Calculated properties

non-crystalline InGaZnO4 formed by cooling at 3 kelvin per picosecond, O atom (bonded to 2 In, 1 Ga and 1 Zn; 2.95 Å from the defect) at an O vacancy holding one H (charge +1; as H on metal; the missing O was bonded to 2 In, 1 Ga and 1 Zn; nearest metals In at 2.1 Å, Zn at 2.2 Å, Ga at 2.2 Å, In at 2.8 Å and Ga at 3.3 Å) by HSE06 on r²SCAN geometries (remark: such values missed their lab check; a learned potential made the glass; includes a lasting rearrangement of the glass) -> electric quadrupole coupling constant C_Q of the O-17 nucleus 3.61 MHz